First-principles data

hexagonal Mg2 Pd3 Y3(0001) surface (P6$_3$/mcm) / the study of adsorption in HSE06 (starting from r2SCAN's structures) / ΔE$_{ads}$(CH$_3$) at the HSE06 level 0.04 eV